Calculations on ordered BaZn₀.₇₅Hg₀.₂₅As in P1, No. 1 with HSE06 yield an energy of formation of -0.88 eV/atom. Calculations on Na₃TeO₃F₃ in R3, No. 146 with HSE06 yield a calculated smallest direct gap of 4.690 eV.